Calculated properties

[r2SCAN+rVV10] Pnma PdSi(101) on P63/mmc Ru(10-10): work of separation = 3.93 J/m², shortest distance across = 2.34 Å, contact potential = -0.00377 eV
[r2SCAN+rVV10] MnPt(110)/LaNbO4(010) stack (remark: this method failed a lab check: work of separation): work of separation = 1.43 J/m²
[r2SCAN+rVV10 with HSE06 band edges] P2O5(100)/SrTiO3(110) heterointerface: valence offset (film less substrate) = -1.96 eV, conduction offset (film less substrate) = 2.31 eV
[r2SCAN+rVV10 with HSE06 band edges] R3m BaTiO3(11-20) on Ia-3 La2O3(110): valence offset (film less substrate) = -0.340 eV, conduction offset (film less substrate) = -1.58 eV
[r²SCAN] La3Pb (Pm-3m, no. 221): theoretical band gap = 0.0 eV
[r2SCAN+rVV10] SrO2(001)/Mg3P2O8(011) stack: work of separation = 0.468 J/m², shortest distance across = 1.95 Å, interface dipole = -0.878 eV
[r2SCAN+rVV10 with HSE06 band edges] film of SrSn2As2(0001) on WSe2(0001) (remark: this method failed a lab check: a barrier's change between two metals on one substrate): electron barrier = 0.268 eV, hole barrier = 1.15 eV
[r2SCAN+rVV10] ZrSe2 monolayer/Bi(0001) interface: unrelaxed work of separation = 0.329 J/m², spacing = 3.12 Å, work function of the contact = 4.22 eV, change of vacuum level on adding the sheet = 0.876 eV
[r2SCAN+rVV10 with HSE06 band edges] film of RhSi(110) on RbIO3(11-20) (remark: this method failed a lab check: a barrier's change between two metals on one substrate): electron barrier = 0.327 eV, hole barrier = 3.26 eV
[r2SCAN+rVV10] Pnnm PtO2(100) on P4/nmm SnO(001): work of separation = 2.03 J/m², shortest distance across = 2.00 Å, interface dipole = 3.11 eV
[r2SCAN+rVV10] Fm-3m Au(111) on P63/mmc NiSb(10-10): work of separation = 1.58 J/m², shortest distance across = 2.65 Å, contact potential = 0.427 eV
[r2SCAN+rVV10] CdZnTe2(100) [zincblende (110)]/SrTiO3(110) stack: work of separation = 0.421 J/m², shortest distance across = 1.92 Å, interface dipole = 0.632 eV
[r2SCAN+rVV10] rhombohedral Ga2O3(0001)/AlSb(111)A stack, fit 2: work of separation = 1.52 J/m², shortest distance across = 1.75 Å, interface dipole = -0.240 eV
[r2SCAN+rVV10 with HSE06 band edges] film of Ni3S2(10-11) on AgIn5Se8(001) (remark: this method failed a lab check: a barrier's change between two metals on one substrate): electron barrier = -0.141 eV, hole barrier = 1.32 eV
[r²SCAN] Nd2ScSi2 (P4/mbm, no. 127), (111) surface: surface energy = 1.4 J/m²
[r2SCAN+rVV10] ScPd3(110)/Sb2S3(100) stack: shortest distance across = 2.43 Å, interface dipole = -0.893 eV
[r2SCAN+rVV10 with HSE06 band edges] TiO2(100) [P42/mnm]/Mg2PN3(100) heterointerface: valence offset (film less substrate) = -2.15 eV, conduction offset (film less substrate) = -3.92 eV
[r2SCAN+rVV10] BaAu2O4(100)/Ag3PS4(110) stack: work of separation = 1.27 J/m², shortest distance across = 1.59 Å, interface dipole = 0.384 eV
[r2SCAN with HSE06 band edges] Cr3Si on ZnSe(001) (remark: this method failed a lab check: a barrier's change between two contacts on one III–V crystal; this method failed a lab check: a barrier's change between two nitrides or other such compounds on Si or Ge): electron barrier = 1.43 eV, hole barrier = 0.859 eV
[r2SCAN+rVV10] F-43m GaAs(110) on Pm-3m SrZrO3(110): work of separation = 1.41 J/m², shortest distance across = 1.93 Å, interface dipole = 1.49 eV
[r2SCAN+rVV10] BaO(100)/Si(111) stack, fit 4: shortest distance across = 1.64 Å
[r2SCAN+rVV10] Pt2Ge3(100)/YNiSb(110) stack (remark: this method failed a lab check: work of separation): work of separation = 2.54 J/m²
[r2SCAN+rVV10 with HSE06 band edges] film of Ni3Se2(10-11) on SiC(110) [F-43m] (remark: this method failed a lab check: a barrier's change between two metals on one substrate): electron barrier = 0.439 eV, hole barrier = 1.79 eV
[r2SCAN+rVV10] TaSb2(10-1)/Ru(0001) stack, fit 2: work of separation = 2.50 J/m², shortest distance across = 2.49 Å, contact potential = -0.350 eV
[r2SCAN+rVV10] CuS(0001)/cubic TaN(100) stack, fit 2: shortest distance across = 2.10 Å
[HSE06 with r2SCAN's spin-orbit shift] bilayer with MoTeS on top of ZrNCl: theoretical lower sheet's gap = 2.88 eV, theoretical upper sheet's gap = 1.49 eV
[r²SCAN] ordered Hf0.5Ti0.5N (P4/mmm, no. 123), (110) surface: work function = 2.3 eV
[r2SCAN+rVV10 with HSE06 band edges] R-3m Sr3V2O8(0001) on P63/mmc BaNiO3(10-10): valence offset (film less substrate) = 0.152 eV, conduction offset (film less substrate) = 2.19 eV
[r2SCAN+rVV10] AlAs(110)/InN(11-20) stack: work of separation = 1.49 J/m², shortest distance across = 1.85 Å, interface dipole = 0.617 eV
[HSE06 with r2SCAN's spin-orbit shift] bilayer with YOI on top of WSe2: theoretical lower sheet's gap = 1.72 eV, theoretical upper sheet's gap = 4.44 eV
[r2SCAN+rVV10] Fm-3m NdSe(100) on Pnma Cr3C2(101): work of separation = 2.51 J/m², shortest distance across = 2.36 Å, contact potential = -1.93 eV
[r2SCAN+rVV10 with HSE06 band edges] Fm-3m BaSe(100) on F-43m Li2AgSb(100): valence offset (film less substrate) = -3.00 eV, conduction offset (film less substrate) = -0.995 eV